Computed values

1. NiTaGe (space group Pnma, No. 62), (001) slab, thickness t = 14.2 Å: r²SCAN mean nearest-neighbor separation 2.450 angstrom, film thickness t from the outermost nuclear positions 13.14 angstrom, minimum nearest-neighbour distance 2.332 angstrom